{"compound": "layer-ordered wurtzite AlN with Sc on 41.7% of cation sites, all in every second (0001) cation layer", "system": "stress-free conditions, Al28Sc20N48 computational cell, 48 formula units reversing polarization by the lowest-barrier unconstrained path located", "method": "r2SCAN+rVV10", "remark": "not checked against measurements", "switching barrier [meV per formula unit]": 71.6}
{"compound": "wurtzite-structure AlN containing 4.17 at.% magnesium and 4.17 at.% titanium relative to total cations", "system": "zero stress, one Al44Mg2Ti2N48 SQS supercell, coherent switching path through the planar layered-hexagonal structure", "method": "r2SCAN+rVV10", "remark": "not checked against measurements", "switching barrier [meV per formula unit]": 186.4, "energy of the reversed state relative to the start, with the dopants left in place [meV per formula unit]": 1.8, "spontaneous polarization (half the charge switched along c) [μC/cm²]": 132.4}
{"compound": "orthorhombic Pca2₁ HfO2", "system": "(101) film, -2% biaxial strain, lowest-barrier unconstrained switching path found, 32 f.u.", "method": "LDA", "remark": "not checked against measurements; the saddle is unconfirmed; its saddle is one of uniform reversal", "switching barrier [meV per formula unit]": 52.1}
{"compound": "Sc-substituted wurtzite GaN (33.3% cation-site substitution)", "system": "(0001) film, in-plane biaxial strain -2%, a single quasi-random Ga32Sc16N48 configuration, best (lowest) unconstrained path found for reversing P in 48 f.u.", "method": "r2SCAN", "remark": "not checked against measurements", "switching barrier [meV per formula unit]": 87.2}
{"compound": "polar o-phase (Pca21) Hf0.25Zr0.75O2 containing uncompensated O vacancies at a site concentration of 1.56%", "system": "zero stress, single Zr24Hf8O63 SQS, homogeneous polarization switching via the tetragonal phase", "method": "HSE06 on r2SCAN+rVV10 geometries", "remark": "not checked against measurements", "switching barrier [meV per formula unit]": 48.6}
{"compound": "Lu-substituted wurtzite Al0.75Sc0.25N (8.33% cation-site substitution)", "system": "zero stress, one Al32Sc12Lu4N48 SQS supercell, coherent switching path through the planar layered-hexagonal structure", "method": "r2SCAN+rVV10", "remark": "not checked against measurements", "switching barrier [meV per formula unit]": 110.1, "energy of the reversed state relative to the start, with the dopants left in place [meV per formula unit]": 12.6, "spontaneous polarization (half the charge switched along c) [μC/cm²]": 109.7}
{"compound": "Hf0.5Zr0.5O2:Ca (Pca2₁, 3.12% cation-site substitution, 1.56% of O sites vacant for charge balance)", "system": "zero stress, one Zr16Hf15CaO63 SQS supercell, best unconstrained minimum-energy path found for switching 32 f.u.", "method": "LDA", "remark": "not checked against measurements", "switching barrier [meV per formula unit]": 35.8}
{"compound": "wz-AlN:La (8.33 at.% of cations) with La in unbroken [0001] columns", "system": "stress-free conditions, Al44La4N48 computational cell, 48 formula units reversing polarization by the lowest-barrier unconstrained path located", "method": "PBEsol", "remark": "not checked against measurements", "switching barrier [meV per formula unit]": 75.2}
{"compound": "La-substituted wurtzite Al0.75Sc0.25N (16.7% cation-site substitution)", "system": "(0001) film with εxx = εyy = -1% in the film plane, one Al28Sc12La8N48 SQS supercell, all dipoles reversed together via the layered hexagonal structure", "method": "LDA", "remark": "not checked against measurements", "switching barrier [meV per formula unit]": 322.6, "energy of the reversed state relative to the start, with the dopants left in place [meV per formula unit]": -7.1, "spontaneous polarization (half the charge switched along c) [μC/cm²]": 109.6}
{"compound": "ZrO2:Sc (Pca2₁, 6.25% cation-site substitution, 1.56% of O sites vacant for charge balance)", "system": "(111) film, in-plane biaxial strain +1%, a single quasi-random Zr30Sc2O63 configuration, best (lowest) unconstrained path found for reversing P in 32 f.u.", "method": "LDA", "remark": "not checked against measurements", "switching barrier [meV per formula unit]": 22.5}
{"compound": "ZrO2:Y (Pca2₁, 6.25% cation-site substitution, 1.56% of O sites vacant for charge balance)", "system": "film orientation (001), biaxial strain 0%, one Zr30Y2O63 SQS, switching path: uniform, via Pbcm, oxygen through the cation planes", "method": "r2SCAN+rVV10", "remark": "not checked against measurements", "switching barrier [meV per formula unit]": 135.7, "energy of the reversed state relative to the start, with the dopants left in place [meV per formula unit]": 2.5, "spontaneous polarization (half the charge switched along c) [μC/cm²]": 66.6}
{"compound": "Cd-substituted wurtzite ZnO (4.17% cation-site substitution)", "system": "zero stress, one Zn46Cd2O48 SQS supercell, coherent switching path through the planar layered-hexagonal structure", "method": "PBEsol", "remark": "not checked against measurements", "switching barrier [meV per formula unit]": 120.7, "energy of the reversed state relative to the start, with the dopants left in place [meV per formula unit]": 0.0, "spontaneous polarization (half the charge switched along c) [μC/cm²]": 84.8}